Simulation summary

Formula, Symmetry, Case, Functional, Remark, Result
MoP, "P-6m2, hexagonal", "solute Ge atoms, rich limits from the elemental reference phases or the onset of spontaneous vacancy formation, neglecting secondary compound phases", optB86b-vdW on r²SCAN geometries, the same calculation in r2SCAN missed its lab check; this route is in doubt, "equilibrium activation energy of diffusion by Mo vacancies, from its most stable site (Mo-rich) 9.74 eV; equilibrium activation energy of diffusion by Mo vacancies, from its most stable site (P-rich) 5.62 eV"
MoC, "P-6m2, hexagonal", "solute Na atoms, rich limits from the elemental reference phases or the onset of spontaneous vacancy formation, neglecting secondary compound phases", DFT-r2SCAN, this method missed its lab check; this route is in doubt, "equilibrium activation energy of diffusion by Mo vacancies, from its most stable site (Mo-rich) 8.32 eV; equilibrium activation energy of diffusion by Mo vacancies, from its most stable site (C-rich) 7.89 eV"
MoSi2, I4/mmm, "dissolved Cr, rich limits set by the pure elements or spontaneous vacancies, ignoring other compounds", PBEsol on r²SCAN geometries, the same calculation in r2SCAN missed its lab check; may not be converged with the cell's size; this route is in doubt, "equilibrium activation energy of diffusion by Mo vacancies, from its most stable site (Mo-rich) 10.04 eV; equilibrium activation energy of diffusion by Mo vacancies, from its most stable site (Si-rich) 8.24 eV"
MoN, "Pnma, orthorhombic", "solute K atoms, rich limits from the elemental reference phases or the onset of spontaneous vacancy formation, neglecting secondary compound phases", PBEsol on r²SCAN geometries, "the same calculation in r2SCAN missed its lab check; the perfect host can distort, which makes this less sure; this route is in doubt", "equilibrium activation energy of diffusion by Mo vacancies, from its most stable site (Mo-rich) 3.59 eV; equilibrium activation energy of diffusion by Mo vacancies, from its most stable site (N-rich) 2.52 eV"
Mo2C, Pbcn, "dissolved Rh, rich limits set by the pure elements or spontaneous vacancies, ignoring other compounds", optB86b-vdW on r²SCAN geometries, the same calculation in r2SCAN missed its lab check, "equilibrium activation energy of diffusion by Mo vacancies, from its most stable site (Mo-rich) 5.14 eV; equilibrium activation energy of diffusion by Mo vacancies, from its most stable site (C-rich) 4.86 eV"
Mo3Si, "Pm-3n, cubic", "solute Y atoms, rich limits from the elemental reference phases or the onset of spontaneous vacancy formation, neglecting secondary compound phases", DFT-r2SCAN, this method missed its lab check, "equilibrium activation energy of diffusion by Mo vacancies, from its most stable site (Mo-rich) 4.97 eV; equilibrium activation energy of diffusion by Mo vacancies, from its most stable site (Si-rich) 4.52 eV"